Computed values

| compound | space group | case | theory | result |
|---|---|---|---|---|
| monoclinic Mg$_3$CdZn$_4$O$_8$ | Pm | at 12 GPa | HSE06@PBE | calculated lowest direct band-gap energy E$_{dir}$ 3.274 eV |
| Ti3Ag5 | P4/mmm | on the lattice of Ti3Pd5 | PBEsol | magnetic moment per atom 0.05 μB/atom |
| orthorhombic Fe$_2$CoPd | Cmmm | +1% biaxial strain in the (010) plane | PBEsol | average volume per atom 12.1 Å3/atom |
| orthorhombic TaNbSe$_5$ | Cmcm | at 3 GPa | AM05 | calculated bandgap energy 0.00 eV |